Simulation summary

According to rev-vdW-DF2, WSe2 (tungsten(IV) selenide) (R3m) (lattice fixed to that of WS2) has a computed energy gap of 0.66 eV. Experiment gives unstrained WSe2 (2H, P63/mmc) a band gap of 1.2 eV (bulk, indirect).
At the HSE06 level, a freestanding sheet of ordered Hf0.5Zr0.5Se2 (uniaxially strained by +3% along a shortest lattice vector) shows an electron affinity of 4.88 eV.